trigonal Ta2C in P-3m1, No. 164, interstitial hydrogen (H_i), a further low-energy site, H surrounded by 6 Ta and 2 C, offset 2.17 Å from the closest undisplaced Ta position
functional: r2SCAN+rVV10 on rescaled r2SCAN geometries
remark: not checked against measurements
energy relative to the most stable r2SCAN site (H with 4 Ta neighbors) excluding zero-point energy: 0.09 eV

aqueous cleavage of the Si-O bond of SiF3-OAs(OH)2 (a cluster model of arsenic-doped oxide) by acid hydrolysis with H3O⁺, microsolvated by 3 extra waters, 1 mol/L etchant, associative route
functional: ωB97M-V/SMD//B3LYP-D4
remark: this method missed its lab check; probably too high, as the hydronium must stay beside the bond
ΔE(IM3, adduct) relative to separated reactants: -32.6 kJ mol⁻¹
electronic energy of the fourth saddle point (Si–O dissociation step) relative to the separated-reactant asymptote: -24.3 kJ mol⁻¹
electronic energy ΔE of the product complex referenced to the free reactants: -29.9 kJ mol⁻¹

α-cristobalite SiO2(101) with 4.9 single silanols per nm², surface O atom (bonded to H and Si, and to Ga of the adsorbate; donating an H bond to O; 0.2 Å below the adsorbate-free surface's top heavy atom) beside intact adsorbed GaMe3, coverage 0.61 per nm²
functional: r2SCAN+rVV10
interatomic distance between bonded O and H atoms: 0.97 Å
interatomic distance between bonded O and Si atoms: 1.65 Å
interatomic distance of the O-Ga bond (substrate to adsorbate): 2.26 Å
H···acceptor distance of the hydrogen bond donated to O: 2.26 Å

amorphous HfO2 with 6.7 OH per nm², reaction Ru(tmm)(CO)3 → Ru(tmm)(CO)2* + CO (Ru(tmm)(CO)3 = tricarbonyl(trimethylenemethane)ruthenium) at a full inhibitor layer of butylphosphonic acid (bound by BuPO3H2 + OH* → PC4H10O3* + H2O; 3.3 per nm²), 1.19 nm² cell
functional: r2SCAN+rVV10
remark: not checked against measurements; one patch of a glass that a learned potential made
energy of the adsorbed products relative to the separated reactants: 2.64 eV

amorphous InGaZnO4 of low density (5.53 g/cm³), Ga atom (neighbours O at 1.85, 1.86, 1.89 and 2.10 Å; nearest metal Ga at 2.86 Å; 1.85 Å from the defect) with the most spin in its sphere at an O vacancy (charge +1; the missing O was bonded to 1 In, 1 Ga and 2 Zn; nearest metals Ga at 1.8 Å, Zn at 2.0 Å, In at 2.3 Å, Zn at 2.6 Å and Ga at 3.5 Å)
functional: HSE06 on r2SCAN geometries
remark: a learned potential made the glass; this form is never the stable one in HSE06
s contribution to the local spin moment in the PAW sphere: 0.044 electrons
α minus β p-electron population in the atom's PAW sphere: 0.043 electrons
local d spin magnetization in the PAW sphere: 0.010 electrons

Cl atom elimination from IrCl3(NH2) upon gas-phase electron capture to leave the IrCl2(NH2)⁻ anion
functional: PBE0-D3(BJ)//ωB97X-D3(BJ)
remark: not checked against measurements
thermochemical threshold E_th(0 K): 0.20 eV

silicon-doped HfO2 in the polar Pca2_1 phase, Si on 6.25% of cation sites, -2% biaxial strain relative to the polar phase's (111) plane, lowest-energy orientation for this phase, one Hf30Si2O64 SQS cell
functional: DFT (LDA)
remark: not checked against measurements
short lattice constant of the pseudocubic cell: 4.913 Å
middle pseudocubic lattice parameter: 4.933 Å
longest edge of the pseudocubic cell: 5.181 Å

cubic Y2O3 in Ia-3, No. 206, oxygen interstitial (O_i), charge +1, spin 1/2, about C1 symmetry, nucleus: Y with 7 O at 2.18 to 2.33 Å, 2.31 Å from the atom with the most spin
functional: DD-PBE0 on HSE06 geometries
integrated spin magnetization in the atom's Voronoi volume: -0.005 electrons

orthorhombic TiSi2 in Fddd, No. 70, 0.2 at.% excess Ti, axis setting a < b < c
functional: RPBE + transition-state theory with r2SCAN vibrations
remark: the same calculation in r2SCAN missed its lab check on diffusion in compounds; leaves out a mechanism that could be faster; a lower path may exist
diffusion activation energy Q of Ti along [100] for net transport, not tracer diffusion, at 300 °C: 3.18 eV
base-10 logarithm of the net-transport diffusion coefficient of titanium along [100], as distinct from its tracer value, in cm²/s at 100 °C: -45.0
base-10 logarithm of the net-transport diffusion coefficient of titanium along [100], as distinct from its tracer value, in cm²/s at 300 °C: -30.1
base-10 logarithm of the net-transport diffusion coefficient of titanium along [100], as distinct from its tracer value, in cm²/s at 400 °C: -25.9

gas-phase reaction VCp2 + HF → VCpF + CpH
functional: transition-state theory on PBE0-D3(BJ)
remark: not checked against measurements; the saddle lies below the separated products; the barrier from the reactants' complex may be much higher
log10 of the pseudo-first-order rate constant in s⁻¹ at 100 Pa of co-reactant and 200 °C: -2.3
log10 of the pseudo-first-order rate constant in s⁻¹ at 100 Pa of co-reactant and 300 °C: -1.1
log10 of the pseudo-first-order rate constant in s⁻¹ at 100 Pa of co-reactant and 400 °C: -0.3

the reaction SiClN(CH3)2* → N(CH3)2* + SiCl* on Si-terminated MnP-type RhSi(011) (axes b < a < c)
functional: harmonic transition-state theory on RPBE//rev-vdW-DF2
log₁₀ of the forward rate constant k_f (s⁻¹) at 200 °C: 9.6
log₁₀ of the forward rate constant k_f (s⁻¹) at 300 °C: 10.3
log₁₀ of the forward rate constant k_f (s⁻¹) at 400 °C: 10.8

ruthenium (10-10) surface, bare before adsorption, with 8.7 × 10¹⁴ O atoms/cm² adsorbed, removal of one surface atom as Ru(g), periodic surface cell, 0.92 nm² in area
functional: r2SCAN+rVV10
remark: not checked against measurements; an upper bound; r2SCAN+rVV10's magnetism here may be an artefact
minimum removal energy over the sites sampled, any ligands coming from the surface: 8.01 eV